Simulation summary

Within r²SCAN, orthorhombic P1 Si31 Y16 (Fmm2, orthorhombic) is found to have a volume per atom of 19.3 Å3/atom.
Ti2ZnSi4 (Cmcm) was studied in r²SCAN, where its volume per atom equals 14.1 Å3/atom.